Simulation summary

When monoclinic Mg2Cd2TeSe3 [No. 6] is calculated with DFT (r2SCAN), the reciprocal of the direction-averaged inverse hole effective mass is 0.396 mₑ and the E − E(C2 ordering) is 1.070 meV/atom. We ran DFT (PBEsol) on monoclinic CaSrO4 [No. 12] (pressure: 12 GPa) (remark: doubtful: two programs disagree under PBEsol) and found that its reciprocal of the direction-averaged inverse hole effective mass is 1.996 mₑ. When triclinic ScPS4 [No. 2] (-0.75% (001) biaxial strain) is calculated with rMS-RPBEl, the reciprocal of the direction-averaged inverse hole effective mass is 1.267 mₑ. We ran WC on monoclinic Sr3WS6 [No. 12] (remark: doubtful) and found that its reciprocal of the direction-averaged inverse hole effective mass is 0.460 mₑ.